{"formula": "Zr2SnN", "sg": "P63/mmc", "case": "(10-12) surface", "xc": "r2SCAN meta-GGA", "WF [eV]": 3.57}
{"formula": "Ba2AsI", "sg": "#166", "xc": "r²SCAN+rVV10", "bulk modulus [GPa]": 28}